Computed values

compound  space group  case  functional  remark  surface energy per unit area [J/m^2]  expt.
Y$_{2}$ZnAl intermetallic  Fm$\bar{3}$m  (110) face, 10.0 Å film  PBEsol  -  1.24  -
Zr$_{6}$RuIn intermetallic  R$\bar{3}$  (10$\bar{1}$0) face, 11.7 Å film  PBEsol  -  1.87  -
La$_{3}$Ga$_{2}$Ge$_{4}$ (lanthanum gallium germanide)  C2/m  (001) face, 8.5 Å film  HSE06  doubtful: it includes the strain energy of another functional's geometry  0.61  -
BaY$_{3}$Ru intermetallic  Pmma  (001) face, 6.6 Å film  PBEsol  -  0.62  -
Al$_{2}$O$_{3}$ (aluminum oxide)  P2$_{1}$/c  (001) face, 5.0 Å film  MACE-MPA-0 (machine-learned potential)  -  0.79  Al2O3 (phase not stated): mean surface energy 0.9 J/m²
Sn$_{3}$Se$_{4}$ (tin selenide)  C2/m  (110) face, 3.8 Å film  r²SCAN+D3(BJ)-ATM  -  0.40  -
(110)-oriented In$_{3}$CuAu$_{2}$Y$_{2}$Ca surface  Amm2  7.1 Å film  SOGGA  doubtful: it includes the strain energy of another functional's geometry  1.28  -
Ba2YS3  P-3m1  (11-20) surface, 12.5 Å film  HISS  doubtful: it includes the strain energy of another functional's geometry  0.78  -
Au$_{2}$AgZn$_{4}$ intermetallic  R$\bar{3}$m  (10$\bar{1}$1) face, 11.1 Å film  HSE06  doubtful: it includes the strain energy of another functional's geometry  1.02  -
V$_{2}$ZnN (vanadium zinc nitride)  P6$_{3}$/mmc  (10$\bar{1}$0) face, 12.4 Å film  AM05  doubtful: it includes the strain energy of another functional's geometry  2.91  -
YTaO$_{4}$ (yttrium tantalum oxide)  I4$_{1}$md  (110) face, 4.9 Å film  HSE06  -  0.69  -
Ge5S2SeTe2  Cm  (010) surface, 7.9 Å film  r2SCAN  doubtful: it includes the strain energy of another functional's geometry  0.14  -
AuCrTe$_{2}$ (gold chromium telluride)  R$\bar{3}$m  (11$\bar{2}$0) face, 5.9 Å film  PET-OMat-S (machine-learned potential)  -  0.41  -
TiAu$_{2}$Cu intermetallic  P4/mmm  (110) face, 6.3 Å film  HSE06  doubtful: it includes the strain energy of another functional's geometry  1.31  -
MgPbF$_{6}$ (magnesium lead fluoride)  R$\bar{3}$  (11$\bar{2}$0) face, 5.3 Å film  HSE06  -  0.64  -
Cr  Im-3m  (311) surface, 5.5 Å film  MS1  doubtful: it includes the strain energy of another functional's geometry  3.91  Cr (Im-3m): mean surface energy 2.3 J/m² (solid-vapor, at the melting point)
Pb5S2SeTe2  Imm2  (010) surface, 12.4 Å film  r2SCAN  -  0.13  -
Ti$_{5}$TaRu$_{6}$ intermetallic  Immm  (001) face, 6.5 Å film  HISS  doubtful: it includes the strain energy of another functional's geometry  3.18  -
MoCo$_{2}$Al intermetallic  P4/mmm  (110) face, 5.7 Å film  LDA  doubtful: it includes the strain energy of another functional's geometry  3.11  -
(010)-oriented ordered Hg$_{0.4}$Zn$_{0.6}$Se$_{0.8}$Te$_{0.2}$ surface  R3m  8.4 Å film  rev-vdW-DF2  doubtful: it includes the strain energy of another functional's geometry  0.30  -
V$_{4}$Ru$_{4}$Ni$_{5}$ intermetallic  I4/m  (100) face, 13.8 Å film  mBEEF  doubtful: it includes the strain energy of another functional's geometry  2.98  -
LaLuO$_{3}$ (lanthanum lutetium oxide)  R$\bar{3}$  (10$\bar{1}$1) face, 9.6 Å film  r²SCAN+D3(BJ)  doubtful: it includes the strain energy of another functional's geometry  1.52  -
ScCoGe (scandium cobalt germanide)  P$\bar{6}$2m  (10$\bar{1}$0) face, 11.0 Å film  HSE12s  doubtful: it includes the strain energy of another functional's geometry  2.18  -
(001)-oriented rocksalt TaC surface  Fm$\bar{3}$m  6.7 Å film  r²SCAN+rVV10  doubtful: it includes the strain energy of another functional's geometry  1.97  TaC (phase not stated): mean surface energy 1.29 J/m² (1373 K)
Ir$_{2}$Zn$_{2}$B (iridium zinc boride)  P4/mbm  (100) face, 11.3 Å film  r2SCAN  -  2.45  -
Cu2ZnI4  I-42m  (101) surface, 10.6 Å film  PBEsol  -  0.14  -
MgInSnBi intermetallic  P4mm  (110) face, 9.7 Å film  LDA  doubtful: it includes the strain energy of another functional's geometry  0.51  -
Tl$_{2}$ZnF$_{4}$ (thallium zinc fluoride)  I4/mmm  (001) face, 6.9 Å film  PET-MAD-S 1.6 (machine-learned potential)  -  0.14  -
V$_{2}$Pt$_{3}$ intermetallic  I4/mmm  (110) face, 5.7 Å film  MEAM (force field)  -  2.64  -
(001)-oriented trirutile V$_{2}$WO$_{6}$ surface  -  12.9 Å film  PBEsol  -  1.34  -
TlCO₂H(001) surface  Pnna, #52  8.7 Å thick  GAM  doubtful: it includes the strain energy of another functional's geometry  0.22  -
(100)-oriented ordered Mg$_{0.4}$Cd$_{0.2}$Zn$_{0.4}$Se surface  Imm2  8.2 Å film  N12  doubtful: it includes the strain energy of another functional's geometry  0.31  -